Simulation summary

1. AlRu on top of SiO2: r²SCAN with HSE06 band edges (remark: a learned potential made the glass; doubtful) hole Schottky barrier 5.245 eV
2. AlxGa1−xAs (x = 0.9375)/Ge heterostructure, coherently strained to (110)-oriented Ge: HSE06 + spin-orbit coupling (remark: this method failed a lab check: barrier for electrons) CBM of Ge relative to Al0.9375Ga0.0625As -0.041 eV